{"compound": "α-cristobalite SiO2(101) with 4.9 Q³ silanols/nm²", "system": "O atom (in C3H9O5Si; bonded to C and Si; accepting an H bond from O; one of 2 alike) of the adsorbed product of the step O-SiMe(OMe)2* + O3 → O-Si(OMe)2(OOOMe)* (earlier: SiMe(OMe)3 binds at O-H and loses OMe as MeOH), adsorbate coverage of 0.61 per nm²", "method": "HSE06 ΔSCF on r2SCAN+rVV10 geometries", "remark": "not checked against measurements; the product may have lower forms", "core-level O 1s binding-energy shift (relative to O bonded to C and Si in gaseous SiMe(OMe)3) [eV]": 0.71}
{"compound": "SiO2 on Si0.5Ge0.5(001) strained to Si", "system": "O atom (bonded to 2 Si at 1.65 Å with an angle of 127°; 2.5 Å from the defect's centre; 1.4 Å into the Si0.5Ge0.5 from the interface) at interstitial H (charge 0; spin moment 1 μB; 0.6 Å into the amorphous SiO2 from the interface) in a stack", "method": "r2SCAN ΔSCF on HSE06 geometries", "remark": "atoms' shifts narrowly missed their lab check; one small model of the interface; the alloy is an ordered stand-in; the mean of any spin-split line; includes a wider rearrangement of the stack; includes this model's interface dipole", "core-level O 1s binding-energy shift (relative to the mean line inside the amorphous SiO2 without the defect) [eV]": -1.34}
{"compound": "bare (-111) surface of monoclinic HfO2", "system": "O atom (in C9H21O3Ti; bonded to C and Ti) of the adsorbed product of the step Ti(OiPr)4 → Ti(OiPr)3* + OiPr*, adsorbate coverage of 0.76 per nm²", "method": "PBEsol ΔSCF on r2SCAN+rVV10 geometries", "remark": "not checked against measurements; the product may have lower forms", "core-level O 1s binding-energy shift (relative to O bonded to C and Ti in gaseous Ti(OiPr)4) [eV]": 0.39}
{"compound": "Si(100)-(2×1) with every dimer capped by one OH and one H, the OH groups aligned on one side of the row", "system": "O atom (in a molecule with no bond to the surface; bonded to C; accepting 2 H bonds from O) of intact adsorbed benzaldehyde, adsorbate coverage of 0.85 per nm²", "method": "HSE06 ΔSCF on r2SCAN+rVV10 geometries", "remark": "not checked against measurements; the surface is metastable, as it has a lower form; at best metastable, as a reacted form is lower; less sure, as electrons probably drifted into a level that the hole pulls down", "core-level O 1s binding-energy shift (relative to O bonded to C in gaseous benzaldehyde) [eV]": -0.20}
{"compound": "clean Pd(111)", "system": "O atom (bonded to H and C, and to Pd of the surface) of intact adsorbed MeOH, adsorbate coverage of 0.95 per nm²", "method": "PBEsol ΔSCF on r2SCAN+rVV10 geometries", "remark": "not checked against measurements", "core-level O 1s binding-energy shift (relative to O bonded to H and C in gaseous MeOH, after adding the adsorbate-free surface's work function) [eV]": -1.23}
{"compound": "bare, unpassivated (110) InP", "system": "O atom (bonded to H and O, and to In of the surface) of intact adsorbed H2O2, adsorbate coverage of 0.68 per nm²", "method": "r2SCAN ΔSCF on r2SCAN+rVV10 geometries", "remark": "not checked against measurements; at best metastable, as a reacted form is lower; less sure, as electrons probably drifted into a level that the hole pulls down", "core-level O 1s binding-energy shift (relative to O bonded to H and O in gaseous H2O2) [eV]": -2.21, "final-state (screening) part of the O 1s shift (relative to O bonded to H and O in gaseous H2O2) [eV]": -3.36}
{"compound": "amorphous oxide of Ga and Zn in the atomic ratio 2:1", "system": "O atom (neighbours Ga at 1.83 Å (which has 4 O), Ga at 1.88 Å (5 O), Ga at 1.91 Å (4 O); 3.2 Å from the defect) at an O vacancy (charge 0; the missing O was bonded to 2 Ga and 1 Zn; nearest metals Ga at 1.5 Å, Ga at 1.6 Å, Zn at 3.3 Å, Ga at 3.3 Å and Ga at 3.5 Å)", "method": "r2SCAN ΔSCF", "remark": "not checked against measurements; a learned potential made the glass", "core-level O 1s binding-energy shift (relative to its element's mean in the defect-free film) [eV]": -0.12}
{"compound": "amorphous Al2O3 film on amorphous In3GaZn2O8", "system": "O atom (bonded to 2 Al at 1.70 to 1.72 Å with an angle of 145°; 2.6 Å from the defect's centre; 1.8 Å into the amorphous Al2O3 from the interface) at an O vacancy (charge 0; 0.6 Å into the amorphous In3GaZn2O8 from the interface) in a stack", "method": "HSE06 ΔSCF", "remark": "atoms' shifts narrowly missed their lab check; one small model of the interface", "core-level O 1s binding-energy shift (relative to the same atom without the defect) [eV]": 0.05}
{"compound": "Al2O3 on Al0.25Ga0.75N(0001)", "system": "O atom (bonded to 3 Al at 1.74 to 1.85 Å; 2.9 Å from the defect's centre; 1.3 Å into the amorphous Al2O3 from the interface at the N face (000-1) of Al0.25Ga0.75N) at an N dangling bond (backed by two Ga and one Al) with S in place of the N (charge 0; 0.6 Å into the Al0.25Ga0.75N from the interface at the N face (000-1) of Al0.25Ga0.75N) in a stack", "method": "r2SCAN ΔSCF on HSE06 geometries", "remark": "atoms' shifts narrowly missed their lab check; one small model of the interface; the glass has partly ordered", "core-level O 1s binding-energy shift (relative to the mean line inside the amorphous Al2O3 without the defect) [eV]": 0.38}
{"compound": "amorphous HfO2 film on amorphous SiO2", "system": "O atom (bonded to 3 Hf at 2.03 to 2.11 Å; 2.5 Å from the defect's centre; 3.4 Å into the amorphous HfO2 from the interface) at interstitial O (charge -2; 2.8 Å into the amorphous HfO2 from the interface) in a stack", "method": "HSE06 ΔSCF", "remark": "atoms' shifts narrowly missed their lab check; one small model of the interface; includes a wider rearrangement of the stack; atoms move off their sites", "core-level O 1s binding-energy shift (relative to the same atom without the defect) [eV]": -0.13}
{"compound": "amorphous indium gallium zinc oxide with an atomic ratio of In:Ga:Zn = 2:1:1", "system": "O atom (neighbours Zn at 1.93 Å (which has 4 O), In at 2.14 Å (5 O), In at 2.16 Å (6 O), In at 2.47 Å (5 O); 2.23 Å from the defect) at an O vacancy holding one H (charge -1; as H on metal; the missing O was bonded to 3 In and 1 Zn; nearest metals In at 1.8 Å, In at 2.1 Å, Zn at 2.2 Å, In at 2.3 Å and Ga at 3.2 Å)", "method": "r2SCAN ΔSCF", "remark": "not checked against measurements; a learned potential made the glass; it may ionize in a larger cell; metals trap two of the electrons, and in HSE06 such forms are almost never as stable as charge +1; without the cell's charged background, about 0.2 eV higher per unit of positive charge", "core-level O 1s binding-energy shift (relative to its element's mean in the defect-free film) [eV]": -0.72}
{"compound": "HfO2 with an interfacial layer of SiO2 on Si0.5Ge0.5(001) strained to match silicon", "system": "O atom (bonded to 2 Si at 1.62 to 1.69 Å with an angle of 141°; 3.4 Å from the defect's centre; 1.0 Å into the amorphous SiO2 from the Si0.5Ge0.5/SiO2 interface at the channel's upper face) at a Si dangling bond (backed by two Si and one Ge) (charge -1; 0.2 Å into the Si0.5Ge0.5 from the Si0.5Ge0.5/SiO2 interface at the channel's upper face) in a stack", "method": "r2SCAN ΔSCF on HSE06 geometries", "remark": "atoms' shifts narrowly missed their lab check; one small model of the interface; the alloy is an ordered stand-in", "core-level O 1s binding-energy shift (relative to the mean line inside the amorphous SiO2 on the channel's upper face without the defect) [eV]": -1.21}
{"compound": "β-Ga2O3", "space_group": "C2/m, no. 12", "system": "substitutional sulfur on the oxygen site (S_O), charge +4, on the O site with 3 Ga at 1.84 to 1.94 Å, atom: O with 1 S at 1.58 Å and 1 Ga at 1.98 Å, 1.6 Å from the defect", "method": "r2SCAN ΔSCF", "remark": "such values missed their lab check; metastable, as the same atoms form a lower defect", "core-level O 1s binding-energy shift (relative to the same site in the perfect crystal) [eV]": 3.60, "core-level O 1s binding-energy shift (relative to the mean over O's sites in the perfect crystal) [eV]": 3.38, "initial-state part of the O 1s shift (relative to the same site in the perfect crystal) [eV]": 3.64, "final-state (screening) part of the O 1s shift (relative to the same site in the perfect crystal) [eV]": -0.04}
{"compound": "SiO2 on Si0.75Ge0.25(110) pseudomorphic to Si", "system": "O atom (bonded to 2 Si at 1.62 to 1.65 Å with an angle of 146°; 3.3 Å from the defect's centre; 0.7 Å into the amorphous SiO2 from the interface) at a Si dangling bond (backed by two Si and one Ge) with added F (charge 0; 0.3 Å into the Si0.75Ge0.25 from the interface) in a stack", "method": "PBEsol ΔSCF on HSE06 geometries", "remark": "atoms' shifts narrowly missed their lab check; one small model of the interface", "core-level O 1s binding-energy shift (relative to the same atom without the defect) [eV]": -0.07, "initial-state part of the O 1s shift (relative to the same atom without the defect) [eV]": -0.09, "final-state (screening) part of the O 1s shift (relative to the same atom without the defect) [eV]": 0.02}
{"compound": "hydroxylated hexagonal La2O3(0001), with 10.0 OH per nm²", "system": "surface O atom (bonded to 2 La, and to Ti of the adsorbate; 0.1 Å below the adsorbate-free surface's top heavy atom) beside the adsorbed product of the step O-Ti(NMe2)3* + H2O → O-Ti(NMe2)2(OH)* + HNMe2 (earlier: Ti(NMe2)4 binds at O-H and loses NMe2 as HNMe2), coverage 0.83 per nm²", "method": "PBEsol ΔSCF on r2SCAN+rVV10 geometries", "remark": "its lab check passed, but had no case like this; one of several forms of this termination; the surface is metastable, as it has a lower form; the substrate's O line converged slowly; the product may have lower forms; a little less sure, as it converged slowly", "core-level O 1s binding-energy shift (relative to the substrate's own line) [eV]": 0.90}
{"compound": "amorphous In-Zn oxide (In:Zn = 2:1)", "system": "O atom (of a hydroxyl; neighbours Zn at 2.11 Å (which has 4 O), In at 2.35 Å (6 O), In at 2.44 Å (6 O); H at 0.972 Å; 0.97 Å from the defect) at interstitial H (charge +1; as a hydroxyl; nearest metals Zn at 2.4 Å, In at 2.8 Å, In at 2.8 Å, In at 2.9 Å and In at 3.2 Å)", "method": "HSE06 ΔSCF on r2SCAN geometries", "remark": "a learned potential made the glass; without the cell's charged background, about 0.2 eV higher per unit of positive charge", "core-level O 1s binding-energy shift (relative to its element's mean in the defect-free film) [eV]": 1.91}
{"compound": "amorphous SiO2 layer on beta-Ga2O3(-201)", "system": "O atom (bonded to 2 Si at 1.62 Å with an angle of 165°; 5.5 Å from the defect's centre; 4.3 Å into the amorphous SiO2 from the interface) at an O vacancy (charge 0; 1.3 Å into the amorphous SiO2 from the interface) in a stack", "method": "r2SCAN ΔSCF on HSE06 geometries", "remark": "atoms' shifts narrowly missed their lab check; one small model of the interface; includes this model's interface dipole", "core-level O 1s binding-energy shift (relative to the mean line inside the β-Ga2O3 without the defect) [eV]": 1.36}
{"compound": "a-Si3N4 with 4.3 NH2/nm² and 4.3 NH/nm²", "system": "O atom (in a molecule with no bond to the surface; bonded to H and C; accepting an H bond from N, donating an H bond to N) of intact adsorbed MeOH, adsorbate coverage of 0.86 per nm²", "method": "PBEsol ΔSCF on r2SCAN+rVV10 geometries", "remark": "not checked against measurements; one small patch, and a learned potential made the glass; the surface is metastable, as it has a lower form", "core-level O 1s binding-energy shift (relative to O bonded to H and C in gaseous MeOH) [eV]": -2.69}
{"compound": "OH-terminated α-Al2O3(1-102) with terminal and bridging OH densities of 4.1 and 4.1 nm⁻², respectively", "system": "O atom (bonded to C, and to Al of the surface; accepting an H bond from O) of intact adsorbed acetic acid, adsorbate coverage of 0.82 per nm²", "method": "PBEsol ΔSCF on r2SCAN+rVV10 geometries", "remark": "not checked against measurements; a bond of the surface opens", "core-level O 1s binding-energy shift (relative to O bonded to C in gaseous AcOH) [eV]": -1.76}
{"compound": "amorphous In-Ga-Zn oxide (In:Ga:Zn = 2:3:1)", "system": "O atom (neighbours Ga at 1.82 Å (which has 4 O), Ga at 1.86 Å (4 O), In at 2.19 Å (5 O); 3.24 Å from the defect) at an O vacancy holding one H (charge -1; as H on metal; the missing O was bonded to 1 In, 1 Ga and 2 Zn; nearest metals Zn at 1.8 Å, Zn at 1.9 Å, Ga at 2.1 Å, In at 2.4 Å and In at 3.4 Å)", "method": "r2SCAN ΔSCF", "remark": "not checked against measurements; a learned potential made the glass; metals trap two of the electrons, and in HSE06 such forms are almost never as stable as charge +1; without the cell's charged background, about 0.2 eV higher per unit of positive charge", "core-level O 1s binding-energy shift (relative to its element's mean in the defect-free film) [eV]": 0.24}
{"compound": "amorphous In-Zn oxide (In:Zn = 1:2)", "system": "O atom (of a hydroxyl; neighbours Zn at 1.97 Å (which has 4 O), Zn at 2.02 Å (4 O), Zn at 2.14 Å (4 O); H at 0.969 Å; 0.97 Å from the defect) at interstitial H (charge -1; as a hydroxyl; nearest metals Zn at 2.5 Å, Zn at 2.6 Å, Zn at 2.7 Å, Zn at 2.8 Å and Zn at 2.9 Å)", "method": "LAK ΔSCF on r2SCAN geometries", "remark": "a learned potential made the glass; it may ionize in a larger cell; metals trap two of the electrons, and in HSE06 such forms are almost never as stable as charge +1; includes a lasting rearrangement of the glass; without the cell's charged background, about 0.2 eV higher per unit of positive charge", "core-level O 1s binding-energy shift (relative to its element's mean in the defect-free film) [eV]": 1.84}
{"compound": "orthorhombic Hf0.5Zr0.5O2(100)/amorphous SiO2 stack", "system": "O atom (bonded to 2 Si at 1.56 to 1.71 Å with an angle of 134°; 1.8 Å from the defect's centre; 5.9 Å into the amorphous SiO2 from the other interface) at an O vacancy (charge +2; 5.8 Å into the amorphous SiO2 from the interface) in a stack", "method": "HSE06 ΔSCF", "remark": "atoms' shifts narrowly missed their lab check; one small model of the interface; the alloy is an ordered stand-in; includes this model's interface dipole", "core-level O 1s binding-energy shift (relative to the mean line inside the orthorhombic Hf0.5Zr0.5O2 without the defect) [eV]": 4.62}
{"compound": "monoclinic ZrO2(010) sandwiched between TiN(001) electrodes with an excess of 5.5 O atoms/nm²", "system": "O atom (bonded to 2 Zr at 1.91 to 2.05 Å with an angle of 139°; 1.6 Å from the defect's centre; 2.6 Å into the monoclinic ZrO2(010) from the electrode's outer plane) at an O vacancy (4.2 Å into the monoclinic ZrO2(010) from the electrode's outer plane) in a stack", "method": "r2SCAN ΔSCF", "remark": "atoms' shifts narrowly missed their lab check; one small model of the interface", "core-level O 1s binding-energy shift (relative to the same atom without the defect) [eV]": 0.58}
{"compound": "amorphous Ga-Zn oxide (Ga:Zn = 1:1)", "system": "O atom (neighbours Ga at 1.88 Å (which has 4 O), Zn at 2.01 Å (4 O), Zn at 2.04 Å (4 O), Zn at 2.07 Å (4 O); 3.14 Å from the defect) at an O vacancy (charge +2; the missing O was bonded to 2 Ga and 1 Zn; nearest metals Ga at 3.0 Å, Zn at 3.0 Å, Ga at 3.0 Å, Ga at 3.0 Å and Ga at 3.7 Å)", "method": "HSE06 ΔSCF on r2SCAN geometries", "remark": "not checked against measurements; a learned potential made the glass; includes a lasting rearrangement of the glass; without the cell's charged background, about 0.2 eV higher per unit of positive charge", "core-level O 1s binding-energy shift (relative to its element's mean in the defect-free film) [eV]": 0.50}
{"compound": "m-ZrO2", "system": "substitutional chlorine on the oxygen site (Cl_O), charge +3, on the O site with 3 Zr at 2.05 to 2.16 Å, atom: O with 1 Cl at 1.80 Å and 3 Zr at 2.21 to 2.39 Å, 1.8 Å from the defect", "method": "HSE06 ΔSCF on r2SCAN geometries", "remark": "such values missed their lab check; metastable, as the same atoms form a lower defect", "core-level O 1s binding-energy shift (relative to the same site in the perfect crystal) [eV]": 2.18, "core-level O 1s binding-energy shift (relative to the mean over O's sites in the perfect crystal) [eV]": 1.93}
{"compound": "clean Pt(111)", "system": "O atom (bonded to H and C, and to Pt of the surface) of intact adsorbed iPrOH, adsorbate coverage of 0.94 per nm²", "method": "PBEsol ΔSCF on r2SCAN+rVV10 geometries", "remark": "not checked against measurements", "core-level O 1s binding-energy shift (relative to O bonded to H and C in gaseous iPrOH, after adding the adsorbate-free surface's work function) [eV]": -0.57}
{"compound": "amorphous Al2O3 film on amorphous InGaZn4O7", "system": "O atom (bonded to 3 Al at 1.77 to 1.92 Å; 5.0 Å into the amorphous Al2O3 from the interface) in a stack", "method": "PBEsol ΔSCF on HSE06 geometries", "remark": "atoms' shifts narrowly missed their lab check; one small model of the interface", "core-level O 1s binding-energy shift (relative to the mean line inside the amorphous Al2O3) [eV]": -0.34, "initial-state part of the O 1s shift (relative to the mean line inside the amorphous Al2O3) [eV]": -0.37, "final-state (screening) part of the O 1s shift (relative to the mean line inside the amorphous Al2O3) [eV]": 0.03}
{"compound": "bare TiN(100)", "system": "O atom (in C4H10O3P; bonded to H and P) of reacted BuPO3H2 (split into C4H10O3P (on Ti) and H (on Ti)), coverage 0.56 per nm²", "method": "PBEsol ΔSCF on r2SCAN+rVV10 geometries", "remark": "not checked against measurements; other products may be lower; the hole is probably overscreened in this small cell", "core-level O 1s binding-energy shift (relative to O bonded to H and P in gaseous BuPO3H2, after adding the adsorbate-free surface's work function) [eV]": -4.18}
{"compound": "HfO2 (monoclinic, (010) orientation) between TiN(001) electrode layers", "system": "O atom (bonded to 1 Si at 1.68 Å and 2 Hf at 2.15 to 2.31 Å; bonded to the added Si; 2.1 Å into the monoclinic HfO2(010) from the electrode's outer plane) at Si on Ti's site (0.5 Å outside the electrode's outer plane) in a stack", "method": "PBEsol ΔSCF on r2SCAN geometries", "remark": "atoms' shifts narrowly missed their lab check; one small model of the interface; the stack has a lower, rebuilt form; the shift's zero is unsure by a few tenths of an eV", "core-level O 1s binding-energy shift (relative to the mean line 3 to 5.5 Å from the metal in the monoclinic HfO2(010) without the defect) [eV]": 0.04, "initial-state part of the O 1s shift (relative to the mean line 3 to 5.5 Å from the metal in the monoclinic HfO2(010) without the defect) [eV]": -0.13, "final-state (screening) part of the O 1s shift (relative to the mean line 3 to 5.5 Å from the metal in the monoclinic HfO2(010) without the defect) [eV]": 0.17}
{"compound": "HfZrO4", "space_group": "Pc, no. 7", "system": "lanthanum–tantalum complex (La_Hf–Ta_Hf), polar orthorhombic phase, Hf and Zr in alternate (001) planes, charge 0, atom: O with 1 Zr at 2.02 Å, 1 Hf at 2.05 Å and 1 La at 2.22 Å, 2.2 Å from the defect", "method": "r2SCAN ΔSCF", "remark": "such values missed their lab check", "core-level O 1s binding-energy shift (relative to the same site in the perfect crystal) [eV]": -0.27, "core-level O 1s binding-energy shift (relative to the mean over O's sites in the perfect crystal) [eV]": -0.49, "initial-state part of the O 1s shift (relative to the same site in the perfect crystal) [eV]": -0.30, "final-state (screening) part of the O 1s shift (relative to the same site in the perfect crystal) [eV]": 0.03}
{"compound": "amorphous indium gallium zinc oxide with an atomic ratio of In:Ga:Zn = 1:3:6", "system": "O atom (neighbours Ga at 1.85 Å (which has 4 O), Zn at 1.93 Å (4 O), Zn at 2.03 Å (4 O)), pristine, quenched model 8", "method": "r2SCAN ΔSCF", "remark": "not checked against measurements; a learned potential made the glass", "core-level O 1s binding-energy shift (relative to its element's mean in the defect-free film) [eV]": -0.17}
{"compound": "amorphous oxide of Ga and Zn in the atomic ratio 1:5", "system": "O atom (of a hydroxyl; neighbours Zn at 1.94 Å (which has 4 O), Zn at 2.01 Å (4 O), Zn at 2.10 Å (4 O); H at 0.994 Å; 0.99 Å from the defect) at interstitial H (charge +1; as a hydroxyl; nearest metals Zn at 2.5 Å, Ga at 2.5 Å, Zn at 2.5 Å, Zn at 2.6 Å and Zn at 2.7 Å)", "method": "HSE06 ΔSCF on r2SCAN geometries", "remark": "a learned potential made the glass; without the cell's charged background, about 0.2 eV higher per unit of positive charge", "core-level O 1s binding-energy shift (relative to its element's mean in the defect-free film) [eV]": 1.08}